Simulation summary

When a SmNi2Ge2(0 0 1) slab (I4/mmm, tetragonal) (no spin) is calculated with r²SCAN, the surface energy σ is 1.48 J m⁻².
We ran r²SCAN on a Ti5In4Al(1 0 3) slab (P4/mmm, tetragonal) and found that its surface energy σ is 1.38 J m⁻².
When the (11-20) surface of Li5MgIn2 (R-3m) is calculated with r²SCAN, the surface energy σ is 0.70 J m⁻².
We ran r²SCAN on a BaRhSn(0 1 0) slab (Pnma, orthorhombic) and found that its surface energy σ is 0.43 J m⁻².